Computed values

We ran G0W0 with spin-orbit coupling on LuBiO3 (R3c, No. 161) and found that its theoretical band gap is 4.07 eV.

When Pt6SbAsTe2 (P-6m2, No. 187) is calculated with r²SCAN+D4, the theoretical band gap is 0.00 eV.